DFT results

| crystal | symmetry | method | remark | excess enthalpy over a mechanical mixture of C2221 Lu<sub>3</sub>TaO<sub>7</sub> and C2221 Sc<sub>3</sub>TaO<sub>7</sub> [meV/atom] |
|---|---|---|---|---|
| lutetium scandium tantalum oxide Lu<sub>2</sub>ScTaO<sub>7</sub> | Ama2 | GGA-PBE | doubtful: it includes the strain energy of another functional's geometry | -10.57 |
| lutetium scandium tantalum oxide LuSc<sub>2</sub>TaO<sub>7</sub> | C222<sub>1</sub> | WC | doubtful: it includes the strain energy of another functional's geometry | -31.64 |